{"formula": "Ga1 N3 Sc2(010) slab", "sg": "No. 71", "case": "6.8 Å thick film", "xc": "DFT (PBE)", "surface energy per unit area [J/m^2]": 1.0}
{"formula": "Ge3 Si2 Sn1", "sg": "No. 156", "case": "substitutional P impurity at the Ge site (PGe) (next to 1 Ge and 3 Sn), 1 out of 12", "xc": "DFT-LDA", "substitutional energy [eV]": 0.1}